Formula  Functional  Distance to the nearest Ag atom (at the easiest hop's saddle) [Å]  Height above the clean surface's outermost atom (at the easiest hop's saddle) [Å]  Bader charge (at the easiest hop's saddle) [e]  Magnitude of its Hirshfeld spin moment (at the easiest hop's saddle) [μB]
Pd adatom on Ag(111)  r2SCAN+rVV10  2.58  1.92  -0.17  0.00